Formula & Space group & Case & Method & Result \\
\hline
LaCaBa & P4/nmm & - & PBEsol & density of states N(E) averaged over approximately EF ± 0.2 eV 1.415 states/eV per atom; C11 34.03 GPa; C12 -0.96 GPa; C13 11.72 GPa; C33 24.12 GPa; C44 12.51 GPa \\
ReI3 & P21/m & Cl substituting for I (site 3 of 6), 1 in 18 & r2SCAN+rVV10 & calculated largest gap near EF 0.943 eV; calculated energy gap between occupied and unoccupied states 0.943 eV \\